Computed values

Formula	Space group	Case	Functional	Remark	Result
the gas-phase dissociative ionization e⁻ + In(NH2) → In⁺ + NH2 + 2 e⁻	-	-	r²SCAN-D4//ωB97X-D3(BJ)	not checked against measurements	Eth (thermochemical, 0 K) 8.84 eV
bare Ru(0001) surface	-	reaction Si(nBu)(OH)3 → C4H11O3Si* + H* (by C-H scission; Si(nBu)(OH)3 = butyltrihydroxysilane), surface cell area 1.01 nm²	RPBE//r²SCAN+rVV10	r2SCAN+rVV10 missed its lab check on barriers; crowded by its periodic images	ETS − EIS, with the adsorbed state as initial state (IS) 1.01 eV; ETS − E(separated reactants) 1.25 eV
aqueous C6H4O7⁴⁻	-	singlet; ligand, in any protonation state: citrate	B3LYP-D4/C-PCM with no outer waters	-	E_ZPE 267.3 kJ/mol
a-InGaZnO (In:Ga:Zn = 1:3:2)	-	O atom (bonded to 1 In, 1 Ga and 2 Zn; 2.69 Å from the defect) at an O vacancy (charge +2; the missing O was bonded to 1 In and 2 Ga; nearest metals Ga at 2.2 Å, In at 2.6 Å, Ga at 3.0 Å, Zn at 3.4 Å and In at 3.5 Å)	r2SCAN	such values missed their lab check; a learned potential made the glass; includes a lasting rearrangement of the glass	¹⁷O quadrupole coupling constant (C_Q) -3.16 MHz; quadrupole asymmetry parameter η 0.58
gas-phase dissociation 4-ClC6H4NH2 → C6H6N (SMILES Nc1cc[c]cc1) + Cl	-	parent molecule: 4-chloroaniline	CCSD(T)//ωB97X-D3(BJ)	not checked against measurements	bond cleavage energy at 0 K 4.15 eV
aqueous-phase scission of the silicon–oxygen bond in SiF₃-OSi(OH)F₂ (a molecular model for SiO₂) by the F⁻ ion	-	extra explicit waters: 3, etchant: 1 M, mechanism: associative	r²SCAN-D4/SMD//B3LYP-D4	this method missed its lab check; the vibrations don't confirm a saddle	relative Gibbs energy of TS4 (Si-O bond breaking, 25 °C, separated reactants set to zero) -23.7 kJ/mol
4H-CSi	-	As-Mg pair (As(Si)–Mg(Si)), 4H polytype, charge +1, Cs symmetry, local vibrational mode: the 3rd highest of 4, mostly of atoms other than the defect's Mg, in a phonon gap	PBEsol at r²SCAN's lattice	its lab check passed, but had no case like this	harmonic vibrational frequency 650 1/cm
B-O₅Ta₂	C2/c, #15	Cr at the Ta position (Cr(Ta))	HSE06	a further charge may be stable; this method missed its lab check	highest stable defect charge state 1 e; lowest stable net charge -2 e
amorphous ternary oxide containing gallium and zinc in a mole ratio of 2 to 1	-	Zn atom (bonded to 4 O; 3.62 Å from the defect) at an O vacancy holding one H (charge +1; as H on metal; the missing O was bonded to 2 Ga and 1 Zn; nearest metals Ga at 1.8 Å, Zn at 2.0 Å, Ga at 2.5 Å, Zn at 3.1 Å and Ga at 3.3 Å)	LAK on r²SCAN geometries	such values missed their lab check; a learned potential made the glass	⁶⁷Zn NQCC (C_Q) 26.8 MHz
low-density amorphous InGaZnO₄ (4.75 g/cm³)	-	In atom (with a share of the trapped electrons; neighbours O at 2.07, 2.15, 2.19 and 2.30 Å; nearest metal In at 2.96 Å; 1.95 Å from the defect) at an O vacancy (charge 0; the missing O was bonded to 3 In; nearest metals In at 1.9 Å, In at 2.0 Å, In at 3.0 Å, Zn at 3.3 Å and In at 3.6 Å)	HSE06 on r²SCAN geometries	such values missed their lab check, which had only other elements; a learned potential made the glass	C_Q(¹¹⁵In) 228 MHz; quadrupole asymmetry parameter η 0.10
W5Si3	I4/mcm	Si on W's site, site of multiplicity 4 and symmetry -42m	PBEsol + dilute-defect thermodynamics	not checked against measurements	effective formation energy at 300 °C in the stoichiometric crystal 1.51 eV; effective formation energy at 300 °C with 0.2 at.% excess Si 0.00 eV; effective formation energy at 300 °C with 0.2 at.% excess W 2.09 eV
a-InGaZnO (In:Ga:Zn = 3:1:1)	-	Zn atom (bonded to 4 O; 3.74 Å from the defect) at an O vacancy (charge 0; the missing O was bonded to 2 In and 1 Zn; nearest metals In at 1.3 Å, In at 2.2 Å, Zn at 2.8 Å, Ga at 3.2 Å and In at 3.5 Å)	LAK on r²SCAN geometries	such values missed their lab check; a learned potential made the glass; includes a lasting rearrangement of the glass	⁶⁷Zn NQCC (C_Q) 27.4 MHz
RhB	P63/mmc	-	HSE06	not checked against measurements	areal ballistic conductance for transport normal to the (0001) plane 0.468 ×10¹⁵ S/m²; areal ballistic conductance for transport normal to the (10-10) plane 0.317 ×10¹⁵ S/m²; areal ballistic conductance for transport normal to the (11-20) plane 0.323 ×10¹⁵ S/m²; areal ballistic conductance for transport normal to the (10-11) plane 0.390 ×10¹⁵ S/m²; average Sharvin conductance per unit area over all plane orientations 0.382 ×10¹⁵ S/m²
β-N₄Si₃	-	B-O pair (B(Si)–O(N)), charge -1, spin 1/2, on the N site with 3 Si at a mean 1.74 Å, about C1 symmetry, nucleus: Si with 4 N at 1.70 to 1.76 Å, 3.1 Å from the atom with the most spin	HSE06	this charge is never the stable one; the isotropic part lacks core polarization	smallest-magnitude principal value of the ²⁹Si hyperfine tensor -127 MHz; ²⁹Si A-tensor principal component of second-largest magnitude -127 MHz; ²⁹Si HF tensor principal value Aii (largest in magnitude) -144 MHz
amorphous SiO2	-	reaction Si-O + HCl → Si-Cl + H-O of one molecule with one Si-O bond, at one 1.61 Å bond picked as typical, with the attacked Si bonded to 4 O, and the leaving O to 2 Si at an angle of 158° to the bond	PBE0-D3(BJ) on r²SCAN+rVV10 geometries	not checked against measurements; a learned potential made the glass	relative energy ΔE of the reactant complex (free gas + empty glass = 0) 0.06 eV
gaseous BF2I⁻	-	doublet, anion of: difluoroiodoborane	ωB97X-D3(BJ)	-	vibrational zero-point energy 0.216 eV
bare Mo(110) surface	-	full inhibitor layer of p-toluidine (bound by toluidine → C7H8N* + ½ H2), 1.54 nm² supercell, coverage of 2.0 molecules/nm²	r²SCAN+rVV10	this method missed its lab check on layers' densities and losses	average reaction energy per molecule -3.17 eV; energy change on re-adsorption of the most loosely bound inhibitor molecule -2.45 eV
amorphous ternary oxide containing gallium and zinc in a mole ratio of 1 to 1	-	H atom (of a hydroxyl; nearest O at 0.979 and 1.93 Å; its O has Ga at 1.86 Å (which has 4 O), Zn at 2.14 Å (5 O)) at interstitial H (charge -1; as a hydroxyl; nearest metals Ga at 2.3 Å, Zn at 2.5 Å, Zn at 2.8 Å, Zn at 2.9 Å and Zn at 3.0 Å)	LAK on r²SCAN geometries	such values missed their lab check, which had only other elements; a learned potential made the glass; metals trap two of the electrons, and in HSE06 such forms are almost never as stable as charge +1; includes a lasting rearrangement of the glass	²H quadrupolar coupling constant (C_Q) 0.251 MHz; quadrupole asymmetry parameter η 0.12
TiN (100), bare	-	reaction RuCp2 → C10H9Ru* + H* (by C-H scission, on the surface's metal atoms; RuCp2 = bis(cyclopentadienyl)ruthenium) at a full inhibitor layer of 3-hexyne (bound by hexyne → C6H9* + ½ H2; 2.8 per nm²), cell footprint 1.78 nm², gas pressure set to 10 Pa	transition-state theory on rev-vdW-DF2//r²SCAN+rVV10	not checked against measurements; a higher saddle may lie on the way; an unconfirmed saddle; assumes that the H is carried off; its electronic state is in doubt; with estimated vibrations	log10 of the net rate per site in s⁻¹ at 150 °C, ignoring competing reactions -27.7; log10 of the net rate per site in s⁻¹ at 250 °C, ignoring competing reactions -22.3; log10 of the net rate per site in s⁻¹ at 350 °C, ignoring competing reactions -18.7
gaseous Ir(MeCp)	-	name: (methylcyclopentadienyl)iridium	ωB97X-D3(BJ)	-	vibrational zero-point energy 3.020 eV
amorphous In-Ga-Zn oxide (In:Ga:Zn = 2:1:2)	-	O atom (bonded to 1 In and 3 Zn; 3.96 Å from the defect) at interstitial H (charge +1; as a hydroxyl; nearest metals Zn at 2.4 Å, In at 2.5 Å, Ga at 2.5 Å, Ga at 2.5 Å and Zn at 2.6 Å)	r2SCAN	such values missed their lab check; a learned potential made the glass	¹⁷O quadrupole coupling constant (C_Q) 1.51 MHz; quadrupole asymmetry parameter η 0.50
first intermediate in the aqueous cleavage of the Ga-O bond of Ga(OH)2(H2O)-OZn(OH)(H2O)2 (a cluster model of an oxide of In, Ga, Zn or Sn, such as IGZO or ITO) by oxalic acid	-	3 further explicit waters, etchant at 1 mol/L, a path on which the metal first binds the new group; at this point: with the bond whole and a new group other than water on the metal	ωB97M-V/SMD//B3LYP-D4	-	Wiberg bond index of the Ga–O bond to the leaving group 0.59; intrinsic atomic orbital partial charge on the central gallium atom 1.37 e; q_IAO(leaving O) -0.98 e
OsAl	Pm-3m	Cl on Al's site	RPBE + defect scattering theory	not checked against measurements; spin-orbit coupling would change it	Δρ0/c in the dilute limit 2.60 μΩ cm per at.%
Al₃Ru₂	I4/mmm, #139	geometry optimized at the r²SCAN level	PBEsol + Boltzmann transport with a constant relaxation time	the same calculation in r2SCAN missed its lab check on Hall coefficients for a constant mean free path; so anisotropic that a polycrystal's value can lie far from the mean	ordinary RH (B ∥ a, B → 0, 295 K) 4.12 ×10⁻¹⁰ m³/C; weak-field ordinary Hall constant at 295 K for a c-axis field (positive if hole-like) 2.96 ×10⁻¹⁰ m³/C; low-field ordinary Hall constant at 295 K, averaged over field directions (positive if hole-like) 3.74 ×10⁻¹⁰ m³/C